First-principles data

We ran r²SCAN-L on HfTiAg2 (space group P4mm) and found that its density of states within about 0.2 eV of the Fermi energy is 0.591 states/eV per atom and its mean magnitude of the group velocity on the Fermi surface is 4.061 10⁵ m/s.